intermetallic TiCo2Pt (#123) by r²SCAN (remark: doubtful) → formation energy per atom -0.52 eV atom⁻¹
CuSF (C2/m) by DFT-LDA → formation energy per atom -0.81 eV atom⁻¹
barium strontium magnesium oxide BaSrMg2O8 (#5), 2 + 2 superlattice by GGA-PBEsol → formation energy per atom -1.74 eV atom⁻¹
barium copper arsenide Ba2CuAs (#225) by r²SCAN → formation energy per atom -0.71 eV atom⁻¹
copper nickel carbide Cu3Ni3C2 (#148), 2 + 2 superlattice by r²SCAN → formation energy per atom 0.30 eV atom⁻¹
intermetallic Ta5Ru (#65) by HSE → formation energy per atom -0.25 eV atom⁻¹
niobium gallium carbide Nb2GaC (#160) by vdW-DF3-opt1 (remark: doubtful: it includes the strain energy of another functional's geometry) → formation energy per atom -0.60 eV atom⁻¹
GeMg2O6Ti (#38), 2 + 2 superlattice by SevenNet-0 (machine-learned potential) → formation energy per atom -2.46 eV atom⁻¹
intermetallic YLu (#164), 2 + 2 superlattice by GGA-PBEsol → formation energy per atom 0.01 eV atom⁻¹
intermetallic Ti4Ag (#139) by DFT-LDA (remark: doubtful: it includes the strain energy of another functional's geometry) → formation energy per atom 0.01 eV atom⁻¹
L10 IrV (#123) by r²SCAN → formation energy per atom -0.57 eV atom⁻¹
intermetallic Mg2PdAl (#194) by r2SCAN-L (remark: doubtful: it includes the strain energy of another functional's geometry) → formation energy per atom -0.47 eV atom⁻¹
intermetallic Cd2HfAlPd4 (#123), 1 + 1 superlattice by HSE → formation energy per atom -0.72 eV atom⁻¹
YNi2Si2 (P4/nmm) by r2SCAN+rVV10 → formation energy per atom -0.89 eV atom⁻¹
Ta2Mo3W3 (Pmmn), 2 + 2 superlattice by GGA-PBEsol → formation energy per atom -0.10 eV atom⁻¹
3R-NbS2 by r2SCAN+D3(BJ) → formation energy per atom -1.28 eV atom⁻¹ [observed: NbS2 (phase not stated): formation enthalpy -356 kJ/mol (298.15 K)]